Calculated properties

intermetallic CuAu2AgIn [P3m1, no. 156]; HSE06 hybrid DFT; formation energy: -0.04 eV/atom